DFT results

Formula, Symmetry, Case, Functional, Theoretical smallest direct gap [eV]
HfGeTe4, Cmc21, "(110) surface, 7.7 Å film", DFT-LDA, 0.604